Computed values

| formula | space group | functional | magnetization M [Bohr magnetons per atom] |
|---|---|---|---|
| NaNiO2 | P21/c | DFT-LDA | 0.25 |